DFT results

Pt2CuAl6 [I4/mmm], biaxial ε∥ = +1.5%, (001) plane by DFT (PBE) (remark: without LO-TO splitting) → highest-frequency Γ mode without LO–TO splitting 297 cm^-1
CuPtInPb [F-43m], using the LiPtInPb cell parameters by DFT (PBEsol) → near-Fermi-level density of states (DOS, window half-width ≈ 0.2 eV) 0.534 states/eV per atom, avg. Fermi velocity vF 7.673 10⁵ m/s